First-principles data

When Ga2In2AsSb3 (Pm) (-3% biaxial strain in the (100) plane, other dimensions held) is calculated with DFT (r2SCAN), the average nearest-neighbour interatomic distance is 2.561 Å, the shortest In–X distance (X in the first shell) is 2.604 Å and the first-shell In bond distance (max.) is 2.784 Å.

When monoclinic ordered W0.25Mo0.75O3 (Pm, #6) (+0.75% shear strain between [100] and [001]) is calculated with rev-vdW-DF2, the average nearest-neighbour interatomic distance is 1.778 Å, the shortest Mo–X distance (X in the first shell) is 1.680 Å and the first-shell Mo bond distance (max.) is 2.130 Å.

We ran DFT (PBE) on monoclinic MoAs2 (molybdenum diarsenide) (C2/m, #12) (on the lattice of NbAs2) and found that its average nearest-neighbour interatomic distance is 2.635 Å and its average of the 11 shortest interatomic distances from the Mo site is 2.865 Å.

When Sn2Ge2SSe3 (Pm) (-3% biaxial strain in the (001) plane, other dimensions held) is calculated with r2SCAN+rVV10, the average nearest-neighbour interatomic distance is 2.567 Å, the shortest Se–X distance (X in the first shell) is 2.552 Å and the first-shell Se bond distance (max.) is 2.764 Å.